Computed values

With r²SCAN+rVV10 with HSE06 band edges, we obtain for InSe (0001) (P6$_3$/mmc)/SrSiO$_3$ (11$\bar{1}$) a valence offset (film less substrate) of 2.58 eV and a conduction offset (film less substrate) of -2.76 eV.
Calculations on AlGaAs$_2$ (100) [zincblende (110)]/AlAs (110) with r²SCAN+rVV10 with HSE06 band edges yield a valence offset (film less substrate) of 0.327 eV and a conduction offset (film less substrate) of 0.0968 eV.